Simulation summary

Crystal, Space group, System, Theory, Remark, Result
CuPd2Mg6, P-3m1, "Fe replacing Cu, 1 out of 4", hybrid DFT (HSE06), -, substitution energy 1.0 eV
GaNi2La2, Cmmm, -, r2SCAN+SOC, -, density of states N(E) averaged over approximately EF ± 0.2 eV 0.665 states/eV per atom
TiHfBr5I, Cm, -, HSE12s, -, computed band gap 1.3 eV
TaYN2, P63/mmc, "(11-20) slab, 4.7 Å thin film", DFT (r2SCAN), -, mean NN distance 2.050 Å; slab thickness between the outermost nuclei 3.595 Å; minimum distance between any two atoms 1.918 Å
tantalum tetrachloride, C2/m, "neutral Cl-site vacancy (site 1 of 3), 40-atom supercell", GW (G₀W₀@HSE06), doubtful, computed largest gap near EF 2.135 eV
NiGeP3, Cc, -, r2SCAN+rVV10, -, density of states N(E) averaged over approximately EF ± 0.2 eV 0.308 states/eV per atom
AlSc6N7, R-3, "neutral N-site vacancy (next to 1 Al and 5 Sc), 28-atom supercell", hybrid DFT (HSE06), -, computed largest gap near EF 0.678 eV; computed electronic gap between occupied and empty levels 0.000 eV
Al3GaAs2Sb2, R3m, "neutral Al-site vacancy (site 3 of 3), 32-atom cell, chemical potentials of the pure elements", SG4, doubtful, ΔEf 1.9 eV
RuCs2O2Cl4, I4/mmm, -, hybrid DFT (HSE06), -, unit-cell edge length a 7.458 Å; c 9.943 Å; ρ 3.246 g/cc; mean NN distance 2.439 Å; minimum distance between any two atoms 1.693 Å
Zn2Rh5Ti, I4/mmm, -, DFT (r2SCAN), -, E_form -0.5 eV atom⁻¹
CoZr6As2, P31m, "neutral As-site vacancy, 27-atom supercell", PBEsol+DMFT, -, largest lasting magnetic moment of any d shell in the paramagnetic regime 0.116 μ_B; maximum instantaneous local moment of a d shell 1.455 μ_B
In2Zr4N, I41/amd, -, DFT-PBEsol, -, E_form -0.8 eV atom⁻¹